First-principles data

## B4N2PAs [R3m, #160], +1.6% strain applied along the [11-20] axis
GFN1-xTB (tight binding) results
strain energy per atom: 2.499 meV/atom
tension-positive uniaxial stress: 5.225 GPa

## Zn2SSe [P-4m2, #115], (001)-plane biaxial strain: +0.8%
optB88-vdW results
strain energy per atom: 0.650 meV/atom
mean biaxial stress (tension positive): 0.592 GPa

## wurtzite MgSe [P63mc, #186], -4.5% (10-10) biaxial strain, out-of-plane dimension fixed
BLYP results
strain energy per atom: 36.27 meV/atom
mean biaxial stress (tension positive): -4.954 GPa

## SnGeS4 [I-4, #82], (100)-plane biaxial strain: +3%
DFT-r2SCAN results
strain energy per atom: 6.728 meV/atom
mean biaxial stress (tension positive): 1.303 GPa

## BrCl [Cmcm, #63], (100)-plane biaxial strain: +0.5%
r²SCAN+D3(BJ) results
remark: doubtful: it relaxed to a cell whose proportions differ from the given one's by over 8%
strain energy per atom: 0.136 meV/atom
mean biaxial stress (tension positive): 0.152 GPa

## KCuCl2 [I-42d, #122], +1.5% (001) biaxial strain, out-of-plane dimension fixed
DFT-PBEsol results
strain energy per atom: 2.502 meV/atom
mean biaxial stress (tension positive): 1.090 GPa

## TiS [P63/mmc], +3% shear strain between [11-20] and [1-100]
PET-OMat-S (machine-learned potential) results
strain energy per atom: 3.225 meV/atom
τ: 2.357 GPa

## Lu2O2Te [P-3m1, #164], (10-10)-plane biaxial strain: -0.5%
r²SCAN+D4 results
strain energy per atom: 0.619 meV/atom
mean biaxial stress (tension positive): -1.129 GPa

## GaTaO4 [Cmmm, #65], +3% strain applied along the [010] axis
MS2 results
strain energy per atom: 6.234 meV/atom
tension-positive uniaxial stress: 5.352 GPa

## Si4GeSn3 [R3m, #160], +2% (0001) biaxial strain, out-of-plane dimension fixed
PET-OMAD-S (machine-learned potential) results
strain energy per atom: 8.013 meV/atom
mean biaxial stress (tension positive): 2.437 GPa

## Ga2AlP2As [Cm, #8], +0.8% strain applied along the [100] axis
DFT-PBEsol results
strain energy per atom: 0.520 meV/atom
tension-positive uniaxial stress: 0.991 GPa

## Zn2Sn2As3Sb [C2], -2.4% biaxial strain in the (001) plane
PET-MAD-S 1.6 (machine-learned potential) results
strain energy per atom: 9.860 meV/atom
mean biaxial stress (tension positive): -2.506 GPa

## Si6GeCSn4 [C2], +2.4% biaxial strain in the (001) plane
PET-MAD-S 1.6 (machine-learned potential) results
strain energy per atom: 9.300 meV/atom
mean biaxial stress (tension positive): 2.670 GPa

## Si2SnGe [Cc, #9], +2% strain applied along the [001] axis
WC results
strain energy per atom: 3.394 meV/atom
tension-positive uniaxial stress: 2.345 GPa

## KLuSe2 [P-3m1, #164], (10-10)-plane biaxial strain: -1%
r²SCAN+D3(BJ)-ATM+SOC results
strain energy per atom: 1.592 meV/atom
mean biaxial stress (tension positive): -0.935 GPa

## cooperite (PtS), [001]–[100] shear strain: +2.25%
GFN1-xTB (tight binding) results
remark: doubtful: it relaxed to a cell whose proportions differ from the given one's by over 8%
strain energy per atom: 0.519 meV/atom
τ: 0.384 GPa

## orthorhombic tridymite (SiO2) [C2221, #20], +2% (100) biaxial strain, out-of-plane dimension fixed
non-SCC DFTB (tight binding) results
strain energy per atom: 3.730 meV/atom
mean biaxial stress (tension positive): 2.147 GPa

## Mg3HgS4 [P-43m], -0.75% uniaxial strain along [001]
DFT-PBEsol results
strain energy per atom: 0.108 meV/atom
tension-positive uniaxial stress: -0.196 GPa

## Lu2CrO6 [I-42m, #121], [110]–[001] shear strain: +3%
DFT-r2SCAN results
strain energy per atom: 0.966 meV/atom
τ: 0.801 GPa

## CsCl2 [I4/mmm], -1.5% uniaxial strain along [100]
optB88-vdW results
strain energy per atom: 0.358 meV/atom
tension-positive uniaxial stress: -0.202 GPa

## W2SnS3Se3 [Cm, #8], (001)-plane biaxial strain: -1.6%
r²SCAN+D3(BJ) results
strain energy per atom: 7.052 meV/atom
mean biaxial stress (tension positive): -3.466 GPa

## WO3 [P-421m, #113], (100)-plane biaxial strain: -0.75%
DFT-PBEsol results
strain energy per atom: 0.135 meV/atom
mean biaxial stress (tension positive): -0.491 GPa

## MgCdSTe [P3m1, #156], +1% strain applied along the [0001] axis
PBEsol+D3(BJ) results
strain energy per atom: 0.461 meV/atom
tension-positive uniaxial stress: 0.565 GPa

## diamond (C), (110)-plane biaxial strain: -1.2%
DFT-r2SCAN results
strain energy per atom: 6.881 meV/atom
mean biaxial stress (tension positive): -15.97 GPa

## AlBNP [P3m1, #156], (0001)-plane biaxial strain: -1.5%
vdW-DF3-opt2 results
strain energy per atom: 7.345 meV/atom
mean biaxial stress (tension positive): -6.902 GPa

## AlAsO4 [I-4, #82], (001)-plane biaxial strain: +3%
DFT-r2SCAN results
strain energy per atom: 2.330 meV/atom
mean biaxial stress (tension positive): 1.010 GPa

## YHBr2 [P63/mmc], +2.4% biaxial strain in the (0001) plane, other dimensions held
PET-MAD-S 1.6+D3(BJ) (machine-learned potential) results
strain energy per atom: 9.949 meV/atom
mean biaxial stress (tension positive): 2.870 GPa

## Al2BP2As [P3m1], +1% biaxial strain in the (0001) plane
DFT-PBEsol results
strain energy per atom: 2.155 meV/atom
mean biaxial stress (tension positive): 1.894 GPa

## Cs4TlI4Cl [I4], +1.6% uniaxial strain along [100], other dimensions held
DFT-PBEsol results
strain energy per atom: 0.928 meV/atom
tension-positive uniaxial stress: 0.356 GPa

## AlB2N2P [I-4m2, #119], +1.5% strain applied along the [001] axis
DFT-r2SCAN results
strain energy per atom: 2.190 meV/atom
tension-positive uniaxial stress: 5.270 GPa

## K2NiF4-type Ca2SiO4 [I4/mmm, #139], (100)-plane biaxial strain: +2%
rigid-ion Morse (force field) results
strain energy per atom: 6.057 meV/atom
mean biaxial stress (tension positive): 4.322 GPa

## In4S4TeSe [Imm2, #44], [010]–[001] shear strain: +1.5%
DFT (LDA) results
strain energy per atom: 0.286 meV/atom
τ: 0.208 GPa